Computed values

| crystal | space group | method | result |
|---|---|---|---|
| WO$_{2}$F$_{2}$ (tungsten difluoride dioxide) | Cmcm, No. 63 | r2SCAN+rVV10 | average phonon frequency of the W atoms 206 1/cm; average phonon frequency of the O atoms 496 1/cm; average phonon frequency of the F atoms 352 1/cm |
| SrCaFe(PO4)2 | P-1 | r2SCAN+U | average phonon frequency of the Sr atoms 125 1/cm; average phonon frequency of the Ca atoms 235 1/cm; average phonon frequency of the Fe atoms 194 1/cm; average phonon frequency of the P atoms 637 1/cm; average phonon frequency of the O atoms 494 1/cm |
| Nd$_{3}$AgSiSe$_{7}$ | P6$_{3}$, No. 173 | r2SCAN+rVV10 | average phonon frequency of the Ag atoms 106 1/cm; average phonon frequency of the Nd atoms 102 1/cm; average phonon frequency of the Si atoms 366 1/cm; average phonon frequency of the Se atoms 146 1/cm |
| CrSnO$_{4}$ | C2/m, No. 12 | r2SCAN+U | average phonon frequency ⟨ω⟩ 399 1/cm; θ$_{D}$ (from mean phonon frequency) 765 K; largest gap in the vibrational density of states (VDOS) 0 1/cm; vibrational zero-point energy 74.2 meV atom⁻¹; specific heat at constant volume at 298 K 0.464 J/(g K) |
| CsBr3 | Pnma | r2SCAN+rVV10 | average phonon frequency of the Cs atoms 55 1/cm; average phonon frequency of the Br atoms 92 1/cm |
| Gd$_{2}$OS$_{2}$ | P2$_{1}$/c, No. 14 | r2SCAN meta-GGA | average phonon frequency of the Gd atoms 120 1/cm; average phonon frequency of the O atoms 396 1/cm; average phonon frequency of the S atoms 226 1/cm |
| Ti2Ni2GeSb | I-42d | r2SCAN meta-GGA | average phonon frequency of the Ti atoms 221 1/cm; average phonon frequency of the Ni atoms 197 1/cm; average phonon frequency of the Ge atoms 178 1/cm; average phonon frequency of the Sb atoms 157 1/cm |
| LiNdGeO$_{4}$ | Pbcn, No. 60 | r2SCAN meta-GGA | average phonon frequency of the Li atoms 405 1/cm; average phonon frequency of the Nd atoms 145 1/cm; average phonon frequency of the Ge atoms 296 1/cm; average phonon frequency of the O atoms 443 1/cm |
| Ca$_{2}$Ti$_{3}$O$_{8}$ | C2/m, No. 12 | r2SCAN meta-GGA | average phonon frequency of the Ca atoms 227 1/cm; average phonon frequency of the Ti atoms 292 1/cm; average phonon frequency of the O atoms 437 1/cm |
| La7Mo7O30 | R-3 | r2SCAN+U | average phonon frequency of the La atoms 121 1/cm; average phonon frequency of the Mo atoms 271 1/cm; average phonon frequency of the O atoms 423 1/cm |
| Ba4Nb2WO12 | R3m | r2SCAN meta-GGA | average phonon frequency of the Ba atoms 105 1/cm; average phonon frequency of the Nb atoms 254 1/cm; average phonon frequency of the W atoms 185 1/cm; average phonon frequency of the O atoms 402 1/cm |
| NaGdRe4O16·4H2O | P-4n2 | r2SCAN meta-GGA | average phonon frequency of the Na atoms 149 1/cm; average phonon frequency of the Gd atoms 124 1/cm; average phonon frequency of the Re atoms 193 1/cm; average phonon frequency of the O atoms 446 1/cm; average phonon frequency of the H atoms 1661 1/cm |
| MnFe7 | I4/mmm | r2SCAN meta-GGA | average phonon frequency of the Mn atoms 202 1/cm; average phonon frequency of the Fe atoms 201 1/cm |
| pyrite-type MgTe2 | Pa-3 | r2SCAN+rVV10 | average phonon frequency of the Mg atoms 200 1/cm; average phonon frequency of the Te atoms 102 1/cm |
| Mn2Ge | P63/mmc | r2SCAN meta-GGA | average phonon frequency of the Mn atoms 171 1/cm; average phonon frequency of the Ge atoms 156 1/cm |
| Hf$_{2}$ON$_{2}$ | I4/mmm, No. 139 | r2SCAN meta-GGA | average phonon frequency of the Hf atoms 176 1/cm; average phonon frequency of the O atoms 387 1/cm; average phonon frequency of the N atoms 551 1/cm |